DFT results

SiH2(NMe2)2 adsorbed on Ir(111), with a quarter layer of O in fcc hollows (2×2) (coverage 0.98 per nm², intact) was studied in r2SCAN+rVV10 (remark: at best metastable, as a reacted form is lower in r2SCAN+rVV10), where its closest bonding distance of adsorbate H to surface Ir equals 1.67 Å, its largest change in Si-H bond length on adsorption equals 0.168 Å, its largest change in Si-N bond length on adsorption equals -0.030 Å and its largest change in C-N bond length on adsorption equals 0.012 Å.